Computed values

MgIr2Al [Fm-3m] / DFT-r2SCAN / electronic DOS at the Fermi energy: 0.23 per eV per atom
TiMo2Ge6 [C222] / DFT-r2SCAN / electronic DOS at the Fermi energy: 0.32 per eV per atom
Y10Au3As8O10 [I4] / DFT-r2SCAN / electronic DOS at the Fermi energy: 0.052 per eV per atom
BaCuGe [P-6m2] / DFT-r2SCAN / electronic DOS at the Fermi energy: 0.70 per eV per atom
ScHf3Al8 [P3m1] / DFT-r2SCAN / electronic DOS at the Fermi energy: 0.41 per eV per atom
Cr2AsSe [P-6m2] / DFT-r2SCAN / electronic DOS at the Fermi energy: 0.22 per eV per atom
Tl5Ce2F12 [C2/m] / r²SCAN+U / electronic DOS at the Fermi energy: 0.53 per eV per atom
CeEu3O6 [R-3] / DFT-r2SCAN / electronic DOS at the Fermi energy: 1.13 per eV per atom
SrMg2AuZn [I4mm] / DFT-r2SCAN / electronic DOS at the Fermi energy: 0.56 per eV per atom
Y2Fe4RhB4 [Fmmm] / DFT-r2SCAN / electronic DOS at the Fermi energy: 0.38 per eV per atom
Cr2NiRu [I4/mmm] / DFT-r2SCAN / electronic DOS at the Fermi energy: 1.05 per eV per atom
La2MgIr3Sb4 [P-4m2] / DFT-r2SCAN / electronic DOS at the Fermi energy: 0.35 per eV per atom
Ca2CoIrN2 [Pmmm] / DFT-r2SCAN / electronic DOS at the Fermi energy: 0.21 per eV per atom
Ba2Ir2In3Sn [Cm] / DFT-r2SCAN / electronic DOS at the Fermi energy: 0.45 per eV per atom
BaPtAsO6 [P312] / DFT-r2SCAN / electronic DOS at the Fermi energy: 0.14 per eV per atom
La2AsTe [R-3m] / r²SCAN+rVV10 / electronic DOS at the Fermi energy: 0.44 per eV per atom